Simulation summary

host Si-O bond close to the interface of an amorphous Hf0.5Zr0.5O2 film on amorphous SiO2, 1.5 Å into the amorphous SiO2 from interface 1, total charge 0, reaction: Si-O + H2O → Si-OH + H-O | DFT (r2SCAN) (remark: one path at one site in one model; an end point may not be fully relaxed; may include a change elsewhere in the stack; the top is that of another move than the named bonds'; only H's modes are counted, with one too many at the saddle; not checked against measurements) | change in forward barrier height due to zero-point energy, for hydrogen: 0.006 eV | zero-point correction to the forward migration or reaction barrier for ²H: 0.004 eV | zero-point shift of the backward barrier, protium: 0.032 eV | zero-point vibrational energy correction to the reverse activation barrier, deuterium isotope: 0.023 eV | zero-point energy correction to the reaction energy, with hydrogen: -0.027 eV | zero-point energy contribution to ΔE of reaction, with deuterium: -0.019 eV
a regular Si-O bond near the interface of SiO2 on Si0.75Ge0.25(001) strained to Si, 0.8 Å into the amorphous SiO2 from interface 1, total charge 0, reaction: among the atoms of Si-O + HCl, a step that breaks Cl-H and forms Si-Cl and O-H | DFT (r2SCAN) (remark: one path at one site in one model; a more direct path may be much lower; only H's modes are counted, with one too many at the saddle; not checked against measurements) | change in forward barrier height due to zero-point energy, for hydrogen: 0.092 eV | zero-point correction to the forward migration or reaction barrier for ²H: 0.065 eV | zero-point shift of the backward barrier, protium: -0.002 eV | zero-point vibrational energy correction to the reverse activation barrier, deuterium isotope: -0.002 eV | zero-point energy correction to the reaction energy, with hydrogen: 0.094 eV | zero-point energy contribution to ΔE of reaction, with deuterium: 0.067 eV
Si4O5N2 on Si(001), Si dangling bond (backed by three Si, a centre of the Pb family) near the interface, 0.9 Å into the Si from interface 1, total charge +1, reaction: Si-H → bare Si + H on a nearby anion | DFT (r2SCAN) (remark: one path at one site in one model; only H's modes are counted; the same calculation in HSE06 missed its lab check) | change in forward barrier height due to zero-point energy, for hydrogen: -0.066 eV | zero-point correction to the forward migration or reaction barrier for ²H: -0.047 eV | zero-point shift of the backward barrier, protium: -0.189 eV | zero-point vibrational energy correction to the reverse activation barrier, deuterium isotope: -0.133 eV | zero-point energy correction to the reaction energy, with hydrogen: 0.122 eV | zero-point energy contribution to ΔE of reaction, with deuterium: 0.087 eV
SiO2 on Si(110), Si dangling bond (backed by three Si, a centre of the Pb family) near the interface, 0.9 Å into the Si from interface 1, total charge 0, reaction: Si• + H2S → Si-SH + H | DFT (r2SCAN) (remark: one path at one site in one model; the bonds that change differ from those named; the released atom ends up bonded, not free; the products have a lower arrangement; only H's modes are counted, with one too many at the saddle; not checked against measurements) | change in forward barrier height due to zero-point energy, for hydrogen: -0.114 eV | zero-point correction to the forward migration or reaction barrier for ²H: -0.080 eV | zero-point shift of the backward barrier, protium: -0.098 eV | zero-point vibrational energy correction to the reverse activation barrier, deuterium isotope: -0.070 eV | zero-point energy correction to the reaction energy, with hydrogen: -0.015 eV | zero-point energy contribution to ΔE of reaction, with deuterium: -0.011 eV